DFT results

monoclinic HfO2, complex of a vacant oxygen site and a titanium dopant on a hafnium site, charge +1, spin 1/2, on the O site with 3 Hf at a mean 2.08 Å, about C1 symmetry, nucleus: O with 1 Ti at 1.96 Å and 2 Hf at 2.09 to 2.15 Å, 1.96 Å from the atom with the most spin
functional: DD-PBE0 on HSE06 geometries
isotropic ¹⁷O hyperfine coupling a: 4.84 MHz
axial ¹⁷O hyperfine coupling b (A∥ = a + 2b): -1.80 MHz
quadrupole coupling eQVzz/h of ¹⁷O: -1.29 MHz
net spin on the atom (in its Voronoi cell): 0.000 electrons

β-Ga2O3, complex of a nitrogen dopant on an oxygen site and a nitrogen dopant on an oxygen site, charge -1, spin 1/2, on the O site with 3 Ga at a mean 1.87 Å and the O site with 3 Ga at a mean 1.87 Å, about C2h symmetry, nucleus: O with 3 Ga at 1.86 to 1.94 Å, 3.07 Å from the atom with the most spin, mean of 4 alike
functional: PBEsol on HSE06 geometries
remark: this charge is never the stable one
isotropic ¹⁷O hyperfine coupling a: -2.13 MHz
axial ¹⁷O hyperfine coupling b (A∥ = a + 2b): -1.29 MHz
quadrupole coupling eQVzz/h of ¹⁷O: 5.18 MHz
net spin on the atom (in its Voronoi cell): 0.007 electrons

alpha-quartz SiO2 [P3221], N on O's site next to interstitial Cu, charge +2, spin 1, about C1 symmetry, nucleus: O with 2 Si at 1.64 to 1.66 Å, 2.52 Å from the atom with the most spin
functional: DD-PBE0 on HSE06 geometries
isotropic ¹⁷O hyperfine coupling a: -13.0 MHz
axial ¹⁷O hyperfine coupling b (A∥ = a + 2b): -2.98 MHz
quadrupole coupling eQVzz/h of ¹⁷O: -4.81 MHz
net spin on the atom (in its Voronoi cell): 0.036 electrons

ordered Hf0.5Zr0.5O2 [Pc], lanthanum dopant on a zirconium site, polar orthorhombic phase, Hf and Zr in alternate (001) planes, charge 0, spin 1/2, about C1 symmetry, nucleus: O with 2 Zr at 2.03 to 2.18 Å and 1 Hf at 2.13 Å, 4.56 Å from the atom with the most spin
functional: PBEsol on HSE06 geometries
remark: a lower, rearranged state exists
isotropic ¹⁷O hyperfine coupling a: -1.80 MHz
axial ¹⁷O hyperfine coupling b (A∥ = a + 2b): -4.99 MHz
quadrupole coupling eQVzz/h of ¹⁷O: 1.01 MHz
net spin on the atom (in its Voronoi cell): 0.031 electrons

wurtzite ZnO [P63mc], Cu on Zn's site next to a vacancy of Zn, charge 0, spin 3/2, about C1 symmetry, nucleus: O with 1 Cu at 1.90 Å and 3 Zn at 2.01 to 2.02 Å, 1.9 Å from the atom with the most spin, mean of 2 alike
functional: HSE06
remark: sensitive to the k-mesh
isotropic ¹⁷O hyperfine coupling a: -17.0 MHz
axial ¹⁷O hyperfine coupling b (A∥ = a + 2b): -11.3 MHz
quadrupole coupling eQVzz/h of ¹⁷O: -4.04 MHz
field-gradient asymmetry η: 0.10
net spin on the atom (in its Voronoi cell): 0.212 electrons
net s spin on the atom (in its PAW sphere): 0.008 electrons

monoclinic O2Zr [P21/c], complex of a hydrogen interstitial defect and a nitrogen dopant on an oxygen site, charge +1, spin 1/2, on the O site with 3 Zr at a mean 2.09 Å, about C1 symmetry, nucleus: O with 3 Zr at 2.05 to 2.20 Å, 2.64 Å from the atom with the most spin
functional: PBEsol on HSE06 geometries
remark: this charge is never the stable one
isotropic ¹⁷O hyperfine coupling a: -13.7 MHz
axial ¹⁷O hyperfine coupling b (A∥ = a + 2b): -13.5 MHz
net spin on the atom (in its Voronoi cell): 0.086 electrons

c-In2O3, complex of a nitrogen dopant on an oxygen site and a germanium dopant on an indium site, charge +1, spin 1/2, on the In site with 6 O at a mean 2.18 Å, about C1 symmetry, nucleus: O with 1 Ge at 1.98 Å and 3 In at 2.26 to 2.29 Å, 2.64 Å from the atom with the most spin
functional: HSE06
remark: this charge is never the stable one
isotropic ¹⁷O hyperfine coupling a: -18.8 MHz
axial ¹⁷O hyperfine coupling b (A∥ = a + 2b): -12.2 MHz
quadrupole coupling eQVzz/h of ¹⁷O: 3.46 MHz
field-gradient asymmetry η: 0.72
net spin on the atom (in its Voronoi cell): 0.068 electrons
net s spin on the atom (in its PAW sphere): 0.003 electrons

zircon-type HfO4Si, complex of a hydrogen interstitial defect and a nitrogen dopant on an oxygen site, charge +1, spin 1/2, about C1 symmetry, nucleus: O with 1 Si at 1.64 Å and 2 Hf at 2.14 to 2.29 Å, 2.64 Å from the atom with the most spin
functional: HSE06
remark: this charge is never the stable one
isotropic ¹⁷O hyperfine coupling a: -12.9 MHz
axial ¹⁷O hyperfine coupling b (A∥ = a + 2b): -4.28 MHz
quadrupole coupling eQVzz/h of ¹⁷O: 3.39 MHz
field-gradient asymmetry η: 0.80
net spin on the atom (in its Voronoi cell): 0.025 electrons
net s spin on the atom (in its PAW sphere): 0.002 electrons

alpha-Al2O3 [R-3c], vacancy of Al, charge +3, spin 2, about C1 symmetry, nucleus: O with 4 Al at 1.86 to 1.97 Å, 2.33 Å from the atom with the most spin
functional: HSE06
remark: a lower, rearranged state exists; the state is in doubt; the ground state is unsure
isotropic ¹⁷O hyperfine coupling a: -5.57 MHz
axial ¹⁷O hyperfine coupling b (A∥ = a + 2b): -4.68 MHz
quadrupole coupling eQVzz/h of ¹⁷O: 2.87 MHz
field-gradient asymmetry η: 0.58
net spin on the atom (in its Voronoi cell): 0.105 electrons
net s spin on the atom (in its PAW sphere): 0.004 electrons

InGaZnO4 [P2/m], vacancy of In, Ga and Zn ordered in rows, charge 0, spin 1/2, on the In site with 6 O at a mean 2.19 Å, about C1 symmetry, nucleus: O with 2 Ga at 1.87 to 1.91 Å and 1 Zn at 2.00 Å, 2.76 Å from the atom with the most spin
functional: r²SCAN on HSE06 geometries
remark: the state is in doubt; in a test radical the isotropic part was over 25% off the all-electron value
isotropic ¹⁷O hyperfine coupling a: -5.44 MHz
axial ¹⁷O hyperfine coupling b (A∥ = a + 2b): -4.12 MHz

anatase TiO2 [I41/amd], Al on Ti's site, charge 0, spin 1/2, about Cs symmetry, nucleus: O with 3 Ti at 1.92 to 2.00 Å, 2.72 Å from the atom with the most spin, mean of 2 alike
functional: HSE06
remark: a lower, rearranged state exists
isotropic ¹⁷O hyperfine coupling a: -8.49 MHz
axial ¹⁷O hyperfine coupling b (A∥ = a + 2b): -6.33 MHz
quadrupole coupling eQVzz/h of ¹⁷O: -1.18 MHz
field-gradient asymmetry η: 0.76
net spin on the atom (in its Voronoi cell): 0.036 electrons
net s spin on the atom (in its PAW sphere): 0.001 electrons